Computed values

Task: estimate the GGA-PBEsol result for monoclinic Tl2CuMnCl6 [C2/m] (↑↑↓ spin order).
Answer: DOS within ~0.4 eV of E_F 0.170 states/eV per atom, degree of spin polarisation around E_F 24.67 % and max. atomic spin moment m_s 3.728 μB

Q: What does PET-OMat-S (machine-learned potential) give for cubic Mo2AuSe4 [Fd-3m] (remark: not the ground state)?
A: The volume is 23.0 Å³/atom.

Task: estimate the HSE06 hybrid DFT result for cubic Cs2CuIrBr6 [Fm-3m].
Answer: theoretical minimum direct band gap 1.405 eV

Q: What does GGA-PBEsol give for TiPdGe [P-6m2] (remark: doubtful)?
A: The average electron speed at the Fermi level is 2.966 10⁵ m/s.

Q: What does GGA-PBEsol give for monoclinic La3AgO6 [P2/m]?
A: The volume is 15.1 Å³/atom.

Task: estimate the HSE06 hybrid DFT result for orthorhombic Al5As4Sb [Imm2] ((001)-plane biaxial strain: +2.4%).
Answer: unit-cell parameter a 4.179 Å, b-axis lattice constant 20.92 Å, lattice parameter c 5.634 Å, D_calc 3.752 g cm⁻³, ⟨d_NN⟩ 2.496 Å and shortest Al–neighbor distance in the first coordination shell 2.474 Å

Q: What does HSE06 hybrid DFT give for trigonal WHfSi3C5 [P3m1] (remark: doubtful: it includes the strain energy of another functional's geometry)?
A: The formation energy is 0.12 eV atom⁻¹.

Task: estimate the PBEsol+DMFT result for monoclinic Cr3AgSe8 [C2/m].
Answer: largest long-lived d-shell local moment in the paramagnetic state 3.157 μB and instantaneous d-shell moment (maximum over sites) 3.401 μB

Q: What does HSE06 hybrid DFT give for tetragonal K3MnCl5 [I4/mcm] (↑↓↑↓ spin stacking of (101) planes)?
A: The net magnetic moment μ is 0.00 μB per atom.

Task: estimate the r2SCAN meta-GGA result for tetragonal CrCu2 [I4/mmm] (remark: not the ground state; doubtful).
Answer: Debye temperature from elastic wave velocities 369.4 K

Q: What does mBJ give for orthorhombic potassium niobium oxide (sheared by +4.5% between the [001] and [100] axes) (remark: doubtful)?
A: The hole eff. mass (directional harmonic avg.) is 1.911 mₑ.

Task: estimate the r2SCAN meta-GGA result for cubic HfNi4Au [F-43m].
Answer: DOS within ~0.2 eV of E_F 0.597 states/eV per atom, G_Hill 98.34 GPa, Young's modulus E in the Hill approximation 255.4 GPa, second-order elastic constant C11 327.6 GPa, second-order elastic constant C12 153.3 GPa and second-order elastic constant C44 106.6 GPa